single Pb atom adsorbed on Ni(111)
functional: r2SCAN+rVV10
remark: this method missed its lab check on barriers
lowest-barrier direction's hop activation energy: 0.056 eV

single sodium adatom on the clean (100) surface of silicon with a p(2×2) buckled-dimer reconstruction
functional: HSE06//r2SCAN+rVV10
remark: the same calculation in r2SCAN+rVV10 missed its lab check on barriers; probably depends on the cell's size
lowest-barrier direction's hop activation energy: 0.165 eV

single Ni atom adsorbed on the Cu(111) surface at a biaxial tensile strain of 3%
functional: r2SCAN+rVV10
remark: not checked against measurements
lowest-barrier direction's hop activation energy: 0.058 eV

adsorbed Co monomer on Ta(110) with a quarter monolayer of Co alloyed into the top layer
functional: RPBE
remark: not checked against measurements; it's partly embedded in the top layer; functionals disagree on its spin; the slab's magnetism may be an artefact; the added element's arrangement is assumed
lowest-barrier direction's hop activation energy: 1.019 eV
barrier for replacement of a surface-layer atom by the adatom (exchange process): 0.024 eV